Computed values

When H interstitial in amorphous InGaZnO4 (168-atom supercell, sample 1) is calculated with HSE06 (relaxed in HSE06) (remark: a learned potential made the glass; not checked against measurements; the RPA puts such levels lower in energy), the Ec − E(+1/-1) between the ground-state sites of the two charge states (q = -1: hydride only) is -0.77 eV and the (+1/-1) charge transition level below the conduction band minimum, between the most stable site of each charge state is -0.44 eV.

We ran HSE06 (relaxed in HSE06) on interstitial O in amorphous Ga2O3 (mean over sites) (remark: a learned potential made the glass; not checked against measurements, and a related check on crystals missed) and found that its charge-state transition level (0/1−) under the CBM is 1.27 eV, its charge-state transition level (1−/2−) under the CBM is 2.07 eV, its charge-state transition level (0/2−) referenced to the VBM is 1.93 eV, its charge-state transition level (0/1−) referenced to the VBM is 2.33 eV and its charge-state transition level (1−/2−) referenced to the VBM is 1.52 eV.

We ran DFT-HSE06 on N on O's site in amorphous In-Ga-Zn oxide (In:Ga:Zn = 1:4:1) (at an O site originally bonded to Ga at 1.88 Å, Ga at 1.89 Å, Ga at 2.00 Å) (remark: a learned potential made the glass; not checked against measurements, and a related check on crystals missed; the RPA puts such levels lower in energy; one site in one model; may include the glass's own relaxation; includes a lasting rearrangement of the glass) and found that its charge-state transition level (1+/1−) under the CBM is 1.48 eV.

When nitrogen incorporated in place of oxygen in an amorphous oxide of In, Ga and Zn in the atomic ratio 10:1:1 (oxygen site, original nearest neighbors: Ga 1.87 Å, In 2.19 Å, In 2.31 Å) is calculated with HSE06 (relaxed in HSE06) (remark: a learned potential made the glass; not checked against measurements, and a related check on crystals missed; one site in one model), the charge-state transition level (1+/0) under the CBM is 0.69 eV, the charge-state transition level (0/1−) under the CBM is 0.10 eV, the charge-state transition level (1+/1−) referenced to the VBM is 1.74 eV, the charge-state transition level (1+/0) referenced to the VBM is 1.45 eV and the charge-state transition level (0/1−) referenced to the VBM is 2.04 eV.

When interstitial O in amorphous In-Ga oxide (In:Ga = 2:1) (at a site where it rests at charge 0 as a peroxide ion, with O bonded to Ga at 2.07 Å, In at 2.31 Å, In at 2.55 Å, and O bonded to In at 2.14 Å, In at 2.19 Å) is calculated with DD-PBE0 (remark: a learned potential made the glass; not checked against measurements, and a related check on crystals missed; a single hole may be bound too weakly; one site in one model), the charge-state transition level (0/1−) under the CBM is 0.44 eV, the charge-state transition level (1−/2−) under the CBM is 1.60 eV, the charge-state transition level (0/1−) referenced to the VBM is 2.78 eV and the charge-state transition level (1−/2−) referenced to the VBM is 1.62 eV.

When oxygen interstitial (O_i) in a-In-Ga-Zn-O with In:Ga:Zn = 4:2:3 (at a site where it rests at charge 0 as a peroxide ion, with O bonded to Ga at 1.89 Å, Zn at 2.09 Å, and O bonded to Ga at 2.05 Å, Zn at 2.25 Å, In at 2.40 Å) is calculated with DD-PBE0 (remark: a learned potential made the glass; not checked against measurements, and a related check on crystals missed; a single hole may be bound too weakly; one site in one model), the charge-state transition level (0/1−) under the CBM is 0.15 eV, the charge-state transition level (1−/2−) under the CBM is 1.70 eV, the charge-state transition level (0/1−) referenced to the VBM is 2.91 eV and the charge-state transition level (1−/2−) referenced to the VBM is 1.36 eV.

When interstitial H in amorphous In-Zn oxide (In:Zn = 1:5) (150-atom sample no. 3) is calculated with HISS (remark: a learned potential made the glass; not checked against measurements), the Ec − E(+1/-1) between the ground-state sites of the two charge states (q = -1: hydride only) is -0.26 eV and the (+1/-1) charge transition level below the conduction band minimum, between the most stable site of each charge state is -0.17 eV.

When fluorine incorporated in place of oxygen in an amorphous oxide of In, Ga and Zn in the atomic ratio 1:1:2 (on a threefold-coordinated O site with Ga (1.84, 1.88 Å) and Zn (1.97 Å) neighbors in the pristine host) is calculated with DD-PBE0 (remark: a learned potential made the glass; not checked against measurements; one site in one model; includes a lasting rearrangement of the glass), the charge-state transition level (1+/1−) under the CBM is -0.46 eV.

When oxygen interstitial (O_i) in a-In-Ga-Zn-O with In:Ga:Zn = 3:1:2 (avg. over sites) is calculated with HSE06 (relaxed in HSE06) (remark: a learned potential made the glass; not checked against measurements, and a related check on crystals missed; the RPA puts such levels lower in energy), the charge-state transition level (0/2−) under the CBM is 0.75 eV.

We ran HSE06 (relaxed in HSE06) on nitrogen incorporated in place of oxygen in an amorphous oxide of In, Ga and Zn in the atomic ratio 2:3:1 (O site, defect-free cell: d(O–Ga) = 1.91 Å, d(O–Zn) = 1.95, 1.98 Å, d(O–In) = 2.20 Å) (remark: a learned potential made the glass; not checked against measurements, and a related check on crystals missed; one site in one model) and found that its charge-state transition level (0/1−) under the CBM is 1.48 eV and its charge-state transition level (0/1−) referenced to the VBM is 1.36 eV.

We ran DFT-r2SCAN on a defect of charge +2 consisting of holes self-trapped as a peroxide in an amorphous oxide of indium, gallium and zinc in the atomic ratio 3:2:1 (on atoms within a few Å of an O site at the top of the valence band, originally bonded to Zn at 1.90 Å, Ga at 1.90 Å, Zn at 1.97 Å, In at 2.18 Å) (remark: a learned potential made the glass; not checked against measurements, and a related check on crystals missed; one site in one model; the holes would rather be in the valence band) and found that its charge-state transition level (2+/0) under the CBM is 1.36 eV and its charge-state transition level (2+/0) referenced to the VBM is -0.07 eV.

We ran DD-PBE0 on oxygen interstitial defect in a-In-Zn-O, In/Zn = 1/1 (site of a peroxide dumbbell at defect charge 0, one O lying 2.02 Å from Zn and 2.24 Å from In, its partner 2.19 and 2.32 Å from two In atoms) (remark: a learned potential made the glass; not checked against measurements, and a related check on crystals missed; a single hole may be bound too weakly; one site in one model; includes a lasting rearrangement of the glass) and found that its charge-state transition level (0/1−) under the CBM is 0.04 eV, its charge-state transition level (1−/2−) under the CBM is 1.31 eV, its charge-state transition level (0/1−) referenced to the VBM is 2.52 eV and its charge-state transition level (1−/2−) referenced to the VBM is 1.24 eV.

We ran HISS on nitrogen incorporated in place of oxygen in an amorphous oxide of In, Ga and Zn in the atomic ratio 1:2:1 (on a threefold-coordinated O site with Ga (1.84, 1.87 Å) and Zn (2.33 Å) neighbors in the pristine host) (remark: a learned potential made the glass; not checked against measurements, and a related check on crystals missed; a single hole may be bound too weakly; one site in one model) and found that its charge-state transition level (1+/0) under the CBM is 1.71 eV, its charge-state transition level (0/1−) under the CBM is 0.84 eV, its charge-state transition level (1+/0) referenced to the VBM is 2.04 eV and its charge-state transition level (0/1−) referenced to the VBM is 2.90 eV.

When hydrogen interstitial (H_i) in a-In-Ga-Zn-O with In:Ga:Zn = 5:1:6 (162-atom supercell, sample 1) is calculated with HISS (remark: a learned potential made the glass; not checked against measurements), the Ec − E(+1/-1) between the ground-state sites of the two charge states (q = -1: hydride only) is -0.80 eV.

When oxygen vacancy in amorphous Ga–Zn–O (Ga:Zn = 5:1) (174-atom supercell, sample 5) is calculated with HSE06 (relaxed in HSE06) (remark: a learned potential made the glass; not checked against measurements; the RPA puts such levels lower in energy), the (+2/0) charge transition level below the conduction band minimum, between the most stable site of each charge state is 0.45 eV.

We ran HISS on interstitial O in amorphous In-Ga-Zn oxide (In:Ga:Zn = 4:1:1) (at a site where it rests at charge 0 as a peroxide ion, with O bonded to In at 2.32 Å, In at 2.35 Å, Zn at 2.49 Å, and O bonded to In at 2.24 Å, In at 2.27 Å, In at 2.62 Å) (remark: a learned potential made the glass; not checked against measurements, and a related check on crystals missed; one site in one model; includes a lasting rearrangement of the glass) and found that its charge-state transition level (0/2−) under the CBM is 1.11 eV and its charge-state transition level (0/2−) referenced to the VBM is 2.10 eV.

When oxygen interstitial (O_i) in a-In-Ga-Zn-O with In:Ga:Zn = 1:3:6 (at a site where it rests at charge 0 as a peroxide ion, with O bonded to Ga at 1.92 Å, Zn at 2.13 Å, Zn at 2.19 Å, and O bonded to Zn at 2.08 Å, Ga at 2.08 Å) is calculated with DFT-r2SCAN (remark: a learned potential made the glass; not checked against measurements, and a related check on crystals missed; a single hole may be bound too weakly; one site in one model; includes a lasting rearrangement of the glass; a lower form of another sort isn't counted; the holes would rather be in the valence band), the charge-state transition level (1−/2−) under the CBM is 1.42 eV and the charge-state transition level (1−/2−) referenced to the VBM is -0.02 eV.

When oxygen interstitial defect in a-In-Ga-O, In/Ga = 1/1 (site of a peroxide dumbbell at defect charge 0, one O lying 1.90 Å from Ga and 2.43 Å from In, its partner 2.12 and 2.14 Å from two In atoms) is calculated with HSE06 (relaxed in HSE06) (remark: a learned potential made the glass; not checked against measurements, and a related check on crystals missed; the RPA puts such levels lower in energy; one site in one model), the charge-state transition level (0/2−) under the CBM is 0.76 eV.

When oxygen vacancy in amorphous In–Ga–O (In:Ga = 3:1) (180-atom supercell, sample 4) is calculated with DFT-r2SCAN (remark: a learned potential made the glass; not checked against measurements; the RPA puts such levels lower in energy), the (+2/0) charge transition level below the conduction band minimum, between the most stable site of each charge state is -0.60 eV.

When N on O's site in amorphous In-Zn oxide (In:Zn = 1:2) (at an O site originally bonded to Zn at 1.92 Å, Zn at 1.99 Å, Zn at 2.06 Å, In at 2.28 Å) is calculated with DFT-r2SCAN (remark: a learned potential made the glass; not checked against measurements, and a related check on crystals missed; the RPA puts such levels lower in energy; one site in one model), the charge-state transition level (1+/1−) under the CBM is 0.07 eV.